{"formula": "tetragonal Ag2ZnGaS4", "sg": "I-4, No. 82", "xc": "r²SCAN", "number of electrons in occupied 4p states per Ga atom": 1.7, "number of electrons in occupied 3p states per S atom": 4.9, "centre of gravity of the occupied S 3p states with respect to the Fermi energy [eV]": -2.79}